Computed values

We ran GGA-PBE on a (101̄0)-oriented 2H-zinc monoselenide surface (d_slab = 6.9 Å) (remark: doubtful: it includes the strain energy of another functional's geometry) and found that its E_surf is 0.3 J/m^2. Measurements on ZnSe (F-43m) find a surface energy of 0.6 J/m² ((110) face, fracture energy, fracture experiments).
We ran GGA-PBE on a (100)-oriented MoWC₂ surface (#44) (d_slab = 7.3 Å) and found that its E_surf is 3.5 J/m^2.
We ran MACE-MPA-0 (machine-learned potential) on the (010) facet of dimagnesium silicate (Mg₂SiO₄) (#55) (d_slab = 8.8 Å) and found that its E_surf is 1.4 J/m^2.
When a (0001)-oriented trigonal tellurium surface (d_slab = 6.0 Å) is calculated with r²SCAN, the E_surf is 0.3 J/m^2.
We ran PET-OMAD-S (machine-learned potential) on a (001)-oriented rock-salt strontium monosulfide surface (d_slab = 12.1 Å) and found that its E_surf is 0.4 J/m^2.
We ran LDA on a (100)-oriented Ga₂Zn₂K surface (#129) (d_slab = 8.9 Å) and found that its E_surf is 0.8 J/m^2.
When the (010) surface of CdCrTe2 (R3m) (4.5 Å film) is calculated with MACE-MPA-0 (machine-learned potential), the E_surf is 0.2 J/m^2.
We ran LDA on the (110) facet of titanium(III) nitride (TiN) (d_slab = 5.9 Å) (remark: doubtful: it includes the strain energy of another functional's geometry) and found that its E_surf is 3.3 J/m^2.
When a (110)-oriented Co₂MoTa₃ surface (#42) (d_slab = 6.4 Å) is calculated with EAM (force field), the E_surf is 2.3 J/m^2.
We ran SevenNet-0+D3(BJ) (machine-learned potential) on the (001) facet of magnesium metasilicate (MgSiO₃) (#12) (d_slab = 5.6 Å) and found that its E_surf is 1.5 J/m^2.
We ran vdW-DF-cx on the (010) facet of hafnium titanate (HfTiO₄) (#7) (d_slab = 10.0 Å) (remark: doubtful: it includes the strain energy of another functional's geometry) and found that its E_surf is 1.7 J/m^2.
We ran PET-OMat-S (machine-learned potential) on the (110) surface of PtNiGeSi (P4mm) (7.1 Å film) and found that its E_surf is 0.7 J/m^2.
We ran PET-OMat-S (machine-learned potential) on a (100)-oriented NiPdSi₂ surface (#31) (d_slab = 10.2 Å) and found that its E_surf is 1.3 J/m^2.
When the (11-20) surface of MgCdTe2 (R3m) (11.6 Å film) is calculated with PBE+D3 (remark: doubtful: it includes the strain energy of another functional's geometry), the E_surf is 0.4 J/m^2.
We ran LDA on a (112̄0)-oriented GaInNAs surface (#156) (d_slab = 3.8 Å) (remark: doubtful: it includes the strain energy of another functional's geometry) and found that its E_surf is 0.6 J/m^2.
When the (11-20) surface of CdHg2S3 (P3m1) (6.2 Å film) is calculated with GGA-PBEsol, the E_surf is 0.3 J/m^2.